α-cristobalite SiO<sub>2</sub>(101) slab with 4.9 single Si–OH groups per square nanometer of surface, reaction Zn-O-H* + Zr(NMe2)4 → Zn-O-Zr(NMe2)3* + HNMe2 (next cycle's ligand exchange; following O-H* + ZnMe2 → O-ZnMe* + CH4 and then O-ZnMe* + H2O → O-Zn(OH)* + CH4; the grafted Zn is bonded to one O and one OH of the surface), cell area 1.63 nm² by HSE06-D3(BJ)//r2SCAN+rVV10 (remark: not checked against measurements) => E(pre-reaction complex) − E(surface) − E(gas-phase reactant) -1.89 eV, energy of the separated products relative to the separated reactants -1.60 eV, reaction energy from isolated reactants to adsorbed products (before desorption) -2.84 eV, desorption energy of the gas-phase product 1.24 eV